First-principles data

Crystal, Case, Theory, Remark, Result
"OH-terminated α-cristobalite SiO2(101), 4.9 single SiOH/nm²", "reaction O-GaMe2* + O3 → O-GaMe(CH2-OOOH)* (oxidant's insertion; following O-H* + GaMe3 → O-GaMe2* + CH4; the grafted Ga is bonded to one O and one OH of the surface), periodic surface cell, 1.63 nm²", RPBE//r²SCAN+rVV10, not checked against measurements; one determinant describes ozone poorly, "apparent barrier referenced to separated reactants 0.99 eV; reverse barrier height Eb,rev 2.31 eV"
amorphous Si3N4 with surface densities of 4.3 NH2 and 4.3 NH per nm², "reaction N-[C2H6ClSi]* + MoCl5 → N-MoCl4* + [C2H6ClSi]Cl at a full inhibitor layer of dichlorodimethylsilane (bound by SiMe2Cl2 + H* → SiC2H6Cl* + HCl; 2.6 per nm²), less one molecule per cell,, simulation cell cross-section 1.16 nm²", r²SCAN+rVV10, "not checked against measurements; a structure isn't fully relaxed; from a constrained structure, not a true saddle; its edge-sharing tetrahedra may be unusually reactive; one patch of a glass that a learned potential made; the slab has a lower form", transition-state energy referenced to the reactants at infinite separation 3.23 eV; barrier height measured from the adsorbed state 4.42 eV
clean (0001) surface of ruthenium, "reaction HfCp(NMe2)3 → C11H22HfN3* + H* (by C-H scission; HfCp(NMe2)3 = (cyclopentadienyl)tris(dimethylamido)hafnium) at a full inhibitor layer of butanoic acid (bound by nPrCOOH → C4H7O2* + ½ H2; 6.3 per nm²), less one molecule per cell,, simulation cell cross-section 1.57 nm²", r²SCAN+rVV10, "not checked against measurements; from a constrained structure, not a true saddle", "transition-state energy referenced to the reactants at infinite separation 4.37 eV; barrier height measured from the adsorbed state 5.04 eV; ETS(inhibited) − ETS(uninhibited), each at its best site 7.43 eV"